First-principles data

cubic gallium aluminum phosphide GaAl₃P₄ [P-43m], Rh-for-Al substitution (RhAl), alloy with ordered site occupancies / r²SCAN / Bader charge on Rh for defect charge state q = +2 0.03 e / Bader charge on Rh for defect charge state q = +1 0.04 e / Bader charge on Rh for defect charge state q = -1 0.06 e
clean m-ZrO₂(-111), Cl atom (bonded to Si) of intact adsorbed SiHCl3, 0.75 nm⁻² coverage / r2SCAN on r2SCAN+rVV10 geometries (remark: at best metastable, as a reacted form is lower) / Bader effective charge of chlorine in the ground state -0.72 e / Bader atomic charge q(Cl) in the core-hole final state, hole charge counted 0.03 e / Bader electrons gained by the adsorbate upon core-hole creation (overestimates the charge transfer) 0.18
a-Ru₇₂Al₁₈O₁₀, rapidly cooled from the melt, vibrations excluded / r2SCAN + Kubo-Greenwood on PBEsol geometries (remark: this method missed its lab check on glasses; its elements have begun to separate, so it may depend on the cell's size; a learned potential made the glass) / zero-temperature resistivity 138 μΩ·cm
aqueous cleavage of the Si-O bond of SiF-O at a corner of the cube Si8O12, whose other corners bear H (a cluster model of SiO2) by F⁻, associative pathway, 3 additional explicit waters, etchant concentration 1 mol/L / ωB97M-V/SMD//B3LYP-D4 (remark: this method missed its lab check) / Δ‡G at 25 °C (greatest increase from the reactants or any preceding local minimum) 66.0 kJ mol⁻¹ / log10(k_Eyring/s⁻¹) per bond at 25 °C with 1 mol/L etchant 1.2 / dilute-limit log k at 25 °C (k = second-order Eyring rate constant per bond in M⁻¹ s⁻¹) 1.2
gas-phase dissociative ionization e⁻ + W(NtBu)2(NMe2) → W(NtBu)2 + NMe2⁺ (rearranged) + 2 e⁻ / ωB97M-V//ωB97X-D3(BJ) (remark: not checked against measurements; spin-contaminated) / 0 K thermochemical threshold energy 9.68 eV
Ru(CO)₅/RuAl(100) (Al termination, C₂H₅ precoverage 5.0 nm⁻²), 1.61 nm² of surface per periodic cell / r2SCAN+rVV10//rev-vdW-DF2 (remark: the same calculation in rev-vdW-DF2 missed its lab check on clean surfaces) / surface binding energy of the adsorbate, Eb (negative if bound) -1.00 eV / ΔE_ads relative to the clean surface (positive = weaker adsorption) 1.31 eV
silicon (100) surface in the 2×1 reconstruction with one hydrogen atom at each end of every dimer, etch step (*Si)2(*SiH)Si• + Cl2(g) → (*Si)2(*SiH)SiCl + Cl(g) (the dangling bond taking Cl from Cl2), computational cell spanning 1.18 nm² in the surface plane / rev-vdW-DF2//r2SCAN+rVV10 (remark: not checked against measurements; other bonds change too; without the halogen atom's spin-orbit coupling) / E(separated products) − E(separated reactants) -1.45 eV / energy of the adsorbed products relative to the separated reactants -3.33 eV
amorphous Ga-Zn mixed oxide with a molar Ga-to-Zn ratio of 1:2, O atom (bonded to 1 Ga and 3 Zn; 2.62 Å from the defect) at an O vacancy holding one H (charge -1; as H on metal; the missing O was bonded to 1 Ga and 3 Zn; nearest metals Zn at 1.7 Å, Ga at 1.9 Å, Zn at 1.9 Å, Zn at 2.0 Å and Zn at 3.5 Å) / LAK on r2SCAN geometries (remark: such values missed their lab check; a learned potential made the glass; it may ionize in a larger cell; metals trap two of the electrons, and in HSE06 such forms are almost never as stable as charge +1; the sign means little, as η is near 1) / ¹⁷O NMR quadrupolar coupling parameter C_Q 2.26 MHz
reaction SiH3N(CH3)2* → SiH2N(CH3)2* + H* on Si-terminated IrSi(011) (axes b < a < c) precovered with 3.8 PF3 per nm², 1.57 nm² of surface per periodic cell / harmonic transition-state theory on r2SCAN+rVV10//rev-vdW-DF2 (remark: the same calculation in rev-vdW-DF2 missed its lab check on clean surfaces' barriers; the layer rearranges into a higher form than its reference, and a lower one may exist; may be too fast, as any rise to the separated fragments isn't counted) / log10 kf(200 °C) in s⁻¹ 8.4 / log10 kf(300 °C) in s⁻¹ 9.1 / log10 kf(400 °C) in s⁻¹ 9.6
reactant complex of the gas-phase abstraction Ir(acac)3 + H → Ir(CH3C(O)CHC(CH2)O)(acac)2 + H2, doublet; acac: acetylacetonate / ωB97X-D3(BJ) / molar entropy at 298 K and 1 bar referenced to the isolated reactants -61.2 J/(mol K) / Hirshfeld fragment charge (first reactant) 0.00 e / excess of spin-up over spin-down electrons on the first reactant's atoms 0.04
solid Zn(C17H32N3)2 (C17H32N3 has SMILES CCN(CC)C(=NC1CCCCC1)[N-]C1CCCCC1), molecular crystal, space group P21/c, 4 formula units per primitive cell / r2SCAN+rVV10//rev-vdW-DF2 (remark: the same calculation in rev-vdW-DF2 missed its lab check on differences between like compounds) / ΔE_sub (static, no vibrations) 205.5 kJ mol⁻¹ / estimated sublimation enthalpy ΔH_sub at 298 K (static ΔE_sub − 2RT) 200.5 kJ mol⁻¹
cubic purple gold [Fm-3m], free-standing 0.59 nm diameter [100] nanowire, Al₆Au₃ per period, 9 atoms in total / r²SCAN (remark: this method missed its lab check on elements' work functions; partly reconstructed from the ideal cut; magnetic here, unlike the bulk, perhaps spuriously) / electron work function 4.12 eV
wurtzite zinc(II) oxide [P6₃mc], Pb-for-Zn substitution (PbZn), charge +1, spin 1/2, about C3v symmetry, nucleus: O with 4 Zn at 1.98 to 2.02 Å, 3.16 Å from the atom with the most spin / PBEsol on HSE06 geometries / ¹⁷O A_iso -2.15 MHz / electron–nuclear dipolar coupling constant T for ¹⁷O (A∥ = A_iso + 2T) -2.21 MHz / electric quadrupole interaction constant eQV_zz/h of O-17 0.41 MHz / net unpaired spin inside the atomic Voronoi polyhedron 0.013 electrons
amorphous In₂O₃, O atom (of a hydroxyl; neighbours In at 2.17 Å (which has 6 O), In at 2.21 Å (5 O), In at 2.38 Å (6 O); H at 0.971 Å; 0.97 Å from the defect) at interstitial H (charge +1; as a hydroxyl; nearest metals In at 2.7 Å, In at 2.7 Å, In at 2.7 Å, In at 3.2 Å and In at 3.8 Å) / r2SCAN with half a core hole (remark: such values missed their lab check; a learned potential made the glass; the structure isn't a minimum in HSE06) / defect-induced shift of the same atom's O K-edge onset 2.72 eV / O K-edge XANES centroid shift (same atom, with defect minus without) 1.51 eV
amorphous Ta2O5 between TiN(001) electrodes with 5.2 more O per nm², added O atom (bonded to 2 Ti at 1.82 to 1.95 Å and 1 Ta at 2.18 Å; 1.8 Å into the amorphous Ta2O5 from the electrode's outer plane) at interstitial O (1.8 Å into the amorphous Ta2O5 from the electrode's outer plane) in a stack / LAK ΔSCF on r2SCAN geometries (remark: atoms' shifts narrowly missed their lab check; one small model of the interface; includes a wider rearrangement of the stack; the shift's zero is unsure by a few tenths of an eV) / ΔEB(O 1s) relative to the mean EB 3 to 5.5 Å from the metal in amorphous Ta₂O₅ without the defect -0.59 eV
corundum (aluminum oxide), Ta at an interstitial site (Taᵢ), spin magnetic moments of 1 and 2 μB in charge states 0 and -1, respectively, metastable in charge state 0 / r2SCAN + one-dimensional multiphonon theory with HSE06 coupling (remark: one charge is never the lowest (negative U); the spin is unsure; one vibration describes it poorly; from an extrapolated curve; such values missed their lab check badly, and real capture can be far faster) / direct multiphonon electron capture cross-section at room temperature, charge state 0 4.9e-23 cm²